Computed values

| Formula | Symmetry | Case | Theory | Remark | Formation energy E_f [eV] |
|---|---|---|---|---|---|
| As2 Mg1 Ni4 | P42/mnm | Va_As^0 defect, 28-atom cell, from the pure elements | HSE06 | doubtful: it includes the strain energy of another functional's geometry | 2.0 |
| Ge1 Si1 Sn2 | P63mc | Ge_Si^0 defect, 32-atom cell, from the pure elements | r2SCAN | - | -0.3 |